DFT results

baddeleyite-type hafnium(IV) oxide, osmium-for-hafnium substitution, charge 0, spin 1, about C1 symmetry, nucleus: Hf with 7 O at 2.04 to 2.22 Å, 3.17 Å from the atom with the most spin | PBEsol on HSE06 geometries (remark: hardly checked against measurements for such a metal; the isotropic part lacks core polarization) | isotropic ¹⁷⁷Hf hyperfine coupling a: 13.4 MHz | axial ¹⁷⁷Hf hyperfine coupling b (A∥ = a + 2b): 0.56 MHz